tetragonal Al2 Cu9 Ge1 (space group P4/mmm) | r²SCAN | unscreened plasma energy of free electrons 7.64 eV | least unscreened plasma energy over polarisations 7.34 eV | lowest plasmon 16.89 eV | plasmonic quality −ε1/ε2 at 633 nm 1.7 | sunlight absorbed by an opaque piece 24 % | daylight through a 10 nm film 41 %
C16H28CuN2O10S4 (space group P-1) | r²SCAN+rVV10 | mean electron mass 1.90 electron masses
triclinic Fe1 Mg1 O14 P4 V1 (space group P1) | r²SCAN+U shifted to the HSE06 gap | refractive index at long wavelengths 1.69 | electronic permittivity 2.87 | refractive index at 589 nm 1.74 | birefringence at long wavelengths 0.062 | birefringence at 589 nm 0.079 | onset of direct absorption at 1 per μm 2.45 eV
monoclinic Ca3 N6 Ta1 Y2 (space group C2/m) | r²SCAN | shear modulus 95.4 GPa | Young's modulus 236 GPa | Poisson ratio 0.24 | density 5.61 g/cm³ | hydrostatic bulk modulus 149 GPa | universal anisotropy index 0.06
orthorhombic Br3 Ca1 Rb1 (space group Pnma) | r²SCAN+rVV10 | shear modulus 10.1 GPa | Young's modulus 26.5 GPa | Poisson ratio 0.30 | density 3.55 g/cm³ | hydrostatic bulk modulus 22.2 GPa | universal anisotropy index 0.68
rhombohedral Cl18 Nb6 Zr1 (space group R-3) | r²SCAN+rVV10 | electrons per atom (filled shells, Zr 4d) 2.4 | electrons per atom (filled shells, Nb 4d) 3.8 | band centre from the valence band top (filled shells, Nb 4d) -3.31 eV | electrons per atom (filled shells, Cl 3p) 5.3 | band centre from the valence band top (filled shells, Cl 3p) -4.56 eV
monoclinic Bi1 O6 Sb1 Sr2 (space group C2/m) | r²SCAN | elastic constant (C44) 62.3 GPa | elastic constant (C55) 67.2 GPa | elastic constant (C66) 22.6 GPa | elastic constant (C15) 9.1 GPa | elastic constant (C25) -13.8 GPa | elastic constant (C35) -22.4 GPa
rhombohedral Au9 Sn2 Sr1 (space group R-3m) | r²SCAN | reflectance (450 nm) 57 % | reflectance (550 nm) 56 % | reflectance (633 nm) 63 % | reflectance (650 nm) 64 %
tetragonal Ca1 F12 Hg4 (space group I4/mmm) | r²SCAN | colour CIELAB (L*) 28 | colour CIELAB (a*) -6 | colour CIELAB (b*) -3 | colour CIELAB (C*) 7
tetragonal Au5 Sc4 Ti1 (space group P4/mmm) | r²SCAN | elastic constant (C11) 152 GPa | elastic constant (C12) 104 GPa | elastic constant (C13) 105 GPa | elastic constant (C33) 152 GPa | elastic constant (C44) 54.5 GPa | elastic constant (C66) 57.7 GPa
hexagonal In1 Pt2 Sc4 (space group P63/mmc) | r²SCAN | nearest neighbours (Sc–Pt) 2.70 Å | nearest neighbours (Sc–In) 2.76 Å
tetragonal Mg1 Sc1 Zr2 (space group P4mm) | r²SCAN | width of hyperbolic range 0.00 eV | mean interband ε2 from 800 to 2500 nm 45